crystal  symmetry  system  functional  result  measured
ZnInGaS4  R3m  start: r²SCAN  G0W0 from r²SCAN  G0W0-corrected r2SCAN minimum direct band gap 1.21 eV; ΔEg (direct minus fundamental, G0W0 from r²SCAN) 0.00 eV  -
CsAg2F7  Cmce  -  hybrid DFT (HSE06)  computed minimum direct band gap 2.93 eV  -
KCr2O4  P21/m  -  DFT (r2SCAN)  E_form -2.26 eV atom⁻¹  -
Li4SnS3  Pmmn  -  DFT (r2SCAN)  E_form -1.17 eV atom⁻¹  -
Mn(OH)Cl  P63mc  -  r²SCAN+U  E_form -1.57 eV atom⁻¹  -
Tl2BiInO4  P2/c  -  r²SCAN+rVV10  ρ 9.82 g/cm³; energy above the convex hull of competing phases 98 meV/atom; cohesive energy 3.85 eV atom⁻¹  -
magnesium silicide (Mg2Si)  P6222  -  DFT (PBE)  ρ 2.15 g/cm³; cohesive energy 2.53 eV atom⁻¹; density of states at the Fermi energy 0.48 per eV per atom  Mg2Si (Fm-3m): density = 1.94 g/cm³ (300 K)
KMn(SeO3)2  P-1  -  r²SCAN+U  ρ 3.69 g/cm³  -